{"compound": "CaVAsBr", "space_group": "Pmm2", "method": "PET-OMat-S (machine-learned potential)", "lowest zone-centre optic mode frequency (negative when imaginary) [cm^-1]": 64.52}
{"compound": "Al2SeS", "system": "sheet, using the Ga2SeS cell parameters", "method": "PET-OMAD-S (machine-learned potential)", "lowest zone-centre optic mode frequency (negative when imaginary) [cm^-1]": 54.83}
{"compound": "GaAl3N4 (gallium aluminum nitride)", "space_group": "P-43m", "system": "ε_biax = -3% in the (001) plane", "method": "DFT-PBEsol", "lowest zone-centre optic mode frequency (negative when imaginary) [cm^-1]": 240.5, "mean high-frequency relative permittivity": 4.856}
{"compound": "Cd2Bi", "space_group": "P6/mmm", "method": "DFT-PBE", "lowest zone-centre optic mode frequency (negative when imaginary) [cm^-1]": -38.64}
{"compound": "rock-salt TiN", "space_group": "Fm-3m", "system": "under +5.4% shear between [110] and [001]", "method": "MEAM (force field)", "lowest zone-centre optic mode frequency (negative when imaginary) [cm^-1]": 454.1}
{"compound": "Ga3P2As", "space_group": "P3m1", "system": "using the In3P2As cell parameters", "method": "DFT-PBE", "lowest zone-centre optic mode frequency (negative when imaginary) [cm^-1]": 66.58}
{"compound": "HfNF", "space_group": "F-43m", "system": "-2.4% uniaxial deformation along [111]", "method": "DFT-PBEsol", "lowest zone-centre optic mode frequency (negative when imaginary) [cm^-1]": 247.0, "mean high-frequency relative permittivity": 6.130}
{"compound": "BC8 Ge", "method": "DFT-PBE", "lowest zone-centre optic mode frequency (negative when imaginary) [cm^-1]": 72.73}
{"compound": "Cs2CdPbBr6", "space_group": "Fm-3m", "method": "PET-MAD-S 1.6 (machine-learned potential)", "lowest zone-centre optic mode frequency (negative when imaginary) [cm^-1]": -35.25}
{"compound": "InGa2P2As", "space_group": "P3m1", "system": "under an applied pressure of 6 GPa", "method": "GFN1-xTB (tight binding)", "lowest zone-centre optic mode frequency (negative when imaginary) [cm^-1]": 22.67}
{"compound": "Pt2GeSi", "space_group": "P4mm", "method": "PET-OMat-S (machine-learned potential)", "lowest zone-centre optic mode frequency (negative when imaginary) [cm^-1]": 63.76}
{"compound": "Mg-Ag-Sn compound MgAg4Sn", "space_group": "F-43m", "method": "SevenNet-0 (machine-learned potential)", "lowest zone-centre optic mode frequency (negative when imaginary) [cm^-1]": -33.69}